Computed values

Rb3SiTe3 (C2/m) | r2SCAN+rVV10 | effective mass of electrons 0.61 mₑ
monoclinic AsCaIO2 (P21/m, no. 11) | r2SCAN shifted to the HSE06 gap | static refractive index n(0) 2.07 | clamped-ion dielectric permittivity ε(∞) 4.29 | real refractive index (589 nm) 2.14 | birefringence Δn at long wavelengths 0.104 | Δn at 589 nm 0.123 | constringence 23
orthorhombic K2O4SiZn (Pca21, no. 29) | DFT-r2SCAN | calculated minimum direct band gap 4.35 eV
ScPdSn2 (P4/mmm) | DFT-r2SCAN | ε″ (interband, 0.5 eV) 49 | ε″ (interband, 0.75 eV) 32 | ε″ (interband, 1 eV) 25 | ε″ (interband, 1.25 eV) 23 | ε″ (interband, 1.5 eV) 27 | ε″ (interband, 2 eV) 22